Computed values

HfSiO4 [I4_1/amd], antisite Si on the Hf sublattice neighboring antisite Si on the Hf sublattice, ground-state configuration in each charge state
functional: HSEsol
remark: not checked against measurements
V_rel (q = 0): -11.5 Å^3
strain derivative of the formation energy in charge state 0 under tensile biaxial strain in the (001) plane: 145 meV/%
strain derivative of the defect formation energy for uniaxial stress along [100] (tensile strain positive), charge state 0, minimum over defect orientations: -102 meV/%
highest slope of formation energy vs. tensile strain among defect orientations, uniaxial stress along [100], charge 0: 239 meV/%

HfF4 (-111), top Hf atom (originally bonded to 6 F) carrying 2 C2H5 (the surface has 2 F fewer), periodic surface cell, 1.78 nm² in area
functional: r2SCAN+rVV10
atomic charge of Hf from Bader analysis: 2.60 e
total Bader charge of the ligands: -0.98 e
Hf atom outward displacement: 0.02 angstrom
shortest bond distance from the Hf atom to the surface: 2.07 angstrom
number of bonds anchoring the hafnium atom to the surface that remain: 4

step Mo(acac)3* → Mo(CH3C(O)CC(CH3)O)(acac)2* + H* on the (110) face of molybdenum precovered by 6.8 NH adsorbates per nm², 1.75 nm² cell, acac: acetylacetonate
functional: rev-vdW-DF2
remark: this method missed its lab check on clean surfaces' barriers
activation energy from the adsorbed reactant: 0.45 eV
transition-state energy referenced to the vapor-phase reactant: -3.80 eV
difference in gas-referenced transition-state energy between the covered and clean surfaces (covered − clean): 2.39 eV

near-interfacial V_O defect containing 2 added F atoms, a-SiO2 on a-InGaZnO4, 6.3 Å into the a-InGaZnO4 from interface 2
functional: HSE06 hybrid DFT
remark: one site in one model; an unsure charge correction; a lower structure may be missing; its depth differs with its charge; not checked against measurements
E_bind(2 F) referenced to free atoms, positive for binding, at EF = EV of a-InGaZnO4: 3.37 eV
Eb relative to 2 free F atoms (positive if bound), EF at midgap of a-InGaZnO4: 5.99 eV
total energy gain from adding 2 free F atoms, with the Fermi level at the bottom of the conduction band of amorphous InGaZnO4: 8.62 eV

perovskite cell of 8 BaZrO3 units with 1 of its barium atoms replaced by zinc, stress-free cell, P1, pseudocubic setting with a ≤ b ≤ c
functional: DFT (PBEsol)
remark: not checked against measurements; includes local shifts around the defects
polar displacement parallel to a averaged over zirconium sites: 0.012 angstrom
average Zr polar off-centering along b: 0.046 angstrom
average c-axis polar displacement of zirconium atoms: 0.062 angstrom

Si [Fd-3m], interstitial Al at the perfect screw dislocation, Burgers vector 1/2⟨110⟩, line along ⟨110⟩, core structure: glide set, reconstructed with a double period, one defect per 15.4 Å of line
functional: dielectric-dependent r2SCAN hybrid on r2SCAN geometries
remark: the same calculation in r2SCAN missed its lab check
dislocation binding energy with the Fermi level at the middle of the band gap, positive if attractive, defect charge +1 in the bulk and 0 at the dislocation core: 1.42 eV

NaCl-type MgO supercell (16 f.u.) with 2 Al and 2 Li substituting for Mg, most stable ordering identified (P4/mmm), optimized at zero stress
functional: DD-PBE0 on r2SCAN+rVV10 geometries
remark: not checked against measurements
computed band gap Eg: 8.4 eV

gas-phase protolysis Sc(Me-amd)3 + HCl → Sc(Me-amd)2Cl + HMe-amd, HMe-amd: N,N'-dimethylacetamidine, Me-amd: N,N'-dimethylacetamidinate
functional: ωB97M-V//ωB97X-D3(BJ)
remark: this method missed its lab check on transition metals' reaction enthalpies
H(products) − H(reactants) at 298 K: -44.4 kJ/mol
Gibbs free energy of reaction at 100 °C and 1 bar: -65.7 kJ/mol
Gibbs free energy of reaction at 200 °C and 1 bar: -72.0 kJ/mol
Gibbs free energy of reaction at 300 °C and 1 bar: -78.4 kJ/mol
Gibbs free energy of reaction at 400 °C and 1 bar: -84.7 kJ/mol